Simulation summary

HSE06 hybrid DFT gives Y3NiGa3Si2 (P-62m) a V/N of 18.6 Å3/atom.
HSE06 hybrid DFT gives Ti6LiAs2 (P-62m, No. 189) a wavenumber of the lowest-lying optical phonon at the Brillouin zone centre (negative if imaginary) of 152.9 cm^-1.
r2SCAN meta-GGA gives MgBeSe2 (I-42d, No. 122) a V/N of 21.3 Å3/atom.
PET-OMat-S (machine-learned potential) gives MgCu4In (F-43m) a wavenumber of the lowest-lying optical phonon at the Brillouin zone centre (negative if imaginary) of 87.76 cm^-1.